DFT results

| Compound | Symmetry | Case | Theory | ε⊥ (normal to the (11-20) plane) [%] |
|---|---|---|---|---|
| beta-NaS | P63/mmc, no. 194 | biaxial ε∥ = -3%, (11-20) plane | DFT-PBEsol | 2.059 |
| ZrNiAl-type HfRuP | - | biaxial ε∥ = -2%, (11-20) plane | DFT-PBEsol | 1.871 |
| hexagonal Mg2Ni | - | biaxial ε∥ = +1.2%, (11-20) plane | DFT-PBE | -0.790 |
| In2GaAlSb4 | P3m1, no. 156 | biaxial ε∥ = -3.6%, (11-20) plane | DFT-PBE | 2.895 |
| HfMoN2 | P-6m2, no. 187 | biaxial ε∥ = +2.4%, (11-20) plane | DFT-PBE | -1.470 |
| InVC2 | R3m | +4.5% biaxial strain in the (11-20) plane | DFT-PBEsol | -3.625 |
| InSn | P63/mmc, no. 194 | biaxial ε∥ = -1%, (11-20) plane | DFT-PBEsol | 1.552 |
| InGaNAs | P3m1, no. 156 | biaxial ε∥ = -0.5%, (11-20) plane | DFT-r2SCAN | 0.375 |
| K2PtC2 | P-3m1, no. 164 | biaxial ε∥ = +3%, (11-20) plane | DFT-PBEsol | -2.120 |
| KLaNBr | R3m, no. 160 | biaxial ε∥ = -0.8%, (11-20) plane | DFT-PBEsol | 0.630 |
| Hf4C3N | R-3m, no. 166 | biaxial ε∥ = -2.4%, (11-20) plane | DFT-PBEsol | 1.270 |
| Os | P63/mmc | +3% biaxial strain in the (11-20) plane | DFT-PBE | -1.500 |